First-principles data

According to PBEsol ΔSCF on r2SCAN+rVV10 geometries, a Cl atom (in Cl4Nb; bonded to Nb; one of 2 alike) of reacted NbCl5 (split into Cl4Nb (on Al and O) and Cl (on Al)) on Al2O3(0001) (α phase, clean surface) (θ = 0.73 nm⁻²) (remark: not checked against measurements; other products may be lower) has a core-level Cl 2p3/2 binding-energy shift (relative to Cl bonded to Nb in gaseous NbCl5, a mean over 5 such atoms) of -2.23 eV.